{"formula": "TmRh₃B₂", "sg": "No. 191", "xc": "DFT (r2SCAN)", "distance between the nearest rhodium and boron atoms [Å]": 2.19, "distance between the nearest thulium and boron atoms [Å]": 3.10}
{"formula": "CaPbInCl5", "sg": "C2/c", "xc": "r2SCAN+rVV10", "distance between the nearest calcium and chlorine atoms [Å]": 2.72, "distance between the nearest lead and chlorine atoms [Å]": 2.72, "distance between the nearest indium and chlorine atoms [Å]": 3.04}
{"formula": "Sr₂NiPd₃Ga₄", "sg": "No. 115", "xc": "DFT (r2SCAN)", "distance between the nearest nickel and gallium atoms [Å]": 2.47, "distance between the nearest palladium and gallium atoms [Å]": 2.47, "distance between the nearest strontium and nickel atoms [Å]": 3.28}
{"formula": "CaYAl₆", "sg": "No. 25", "xc": "DFT (r2SCAN)", "first-neighbor distance r(Al–Al) [Å]": 2.72, "distance between the nearest calcium and aluminum atoms [Å]": 3.11, "distance between the nearest yttrium and aluminum atoms [Å]": 3.12}
{"formula": "Li₂CrCl₄", "sg": "No. 12", "xc": "r2SCAN+U", "distance between the nearest chromium and chlorine atoms [Å]": 2.40, "distance between the nearest lithium and chlorine atoms [Å]": 2.53}
{"formula": "Mn₄GaC₂", "sg": "No. 63", "xc": "DFT (r2SCAN)", "distance between the nearest manganese and carbon atoms [Å]": 1.95, "distance between the nearest manganese and gallium atoms [Å]": 2.51}
{"formula": "C₁₇H₁₂BrClN₂O", "sg": "No. 2", "xc": "r2SCAN+rVV10", "distance between the nearest carbon and hydrogen atoms [Å]": 1.08, "distance between the nearest carbon and oxygen atoms [Å]": 1.22, "first-neighbor distance r(N–N) [Å]": 1.33, "distance between the nearest carbon and nitrogen atoms [Å]": 1.35, "first-neighbor distance r(C–C) [Å]": 1.39, "distance between the nearest carbon and chlorine atoms [Å]": 1.74}
{"formula": "Rh₄Pt₅Zn", "sg": "No. 123", "xc": "DFT (r2SCAN)", "distance between the nearest platinum and zinc atoms [Å]": 2.68, "distance between the nearest rhodium and platinum atoms [Å]": 2.73}
{"formula": "LiPb₂US₅", "sg": "No. 36", "xc": "r2SCAN+rVV10", "distance between the nearest lithium and sulfur atoms [Å]": 2.37, "distance between the nearest uranium and sulfur atoms [Å]": 2.57, "distance between the nearest lead and sulfur atoms [Å]": 2.77}
{"formula": "K₂NiCl₅", "sg": "No. 107", "xc": "r2SCAN+U+rVV10", "distance between the nearest nickel and chlorine atoms [Å]": 2.23, "distance between the nearest potassium and chlorine atoms [Å]": 3.27}
{"formula": "Sr₂Ga₂Al₃", "sg": "No. 12", "xc": "DFT (r2SCAN)", "first-neighbor distance r(Al–Al) [Å]": 2.57, "distance between the nearest gallium and aluminum atoms [Å]": 2.61, "distance between the nearest strontium and gallium atoms [Å]": 3.31}
{"formula": "Hf₃Zr₃MnSb₂", "sg": "No. 189", "xc": "DFT (r2SCAN)", "distance between the nearest hafnium and manganese atoms [Å]": 2.63, "distance between the nearest hafnium and antimony atoms [Å]": 2.99, "distance between the nearest zirconium and antimony atoms [Å]": 3.01}
{"formula": "Mg₂InCr₃S₈", "sg": "No. 166", "xc": "DFT (r2SCAN)", "distance between the nearest chromium and sulfur atoms [Å]": 2.43, "distance between the nearest magnesium and sulfur atoms [Å]": 2.43, "distance between the nearest indium and sulfur atoms [Å]": 2.59}
{"formula": "Dy", "sg": "Im-3m", "xc": "DFT (r2SCAN)", "first-neighbor distance r(Dy–Dy) [Å]": 3.46}
{"formula": "Sn₃O₂F₂", "sg": "No. 62", "xc": "r2SCAN+rVV10", "distance between the nearest tin and fluorine atoms [Å]": 2.05, "distance between the nearest tin and oxygen atoms [Å]": 2.18}
{"formula": "LaPtCu₂", "sg": "No. 160", "xc": "DFT (r2SCAN)", "first-neighbor distance r(Cu–Cu) [Å]": 2.50, "distance between the nearest platinum and copper atoms [Å]": 2.55, "distance between the nearest lanthanum and copper atoms [Å]": 2.93}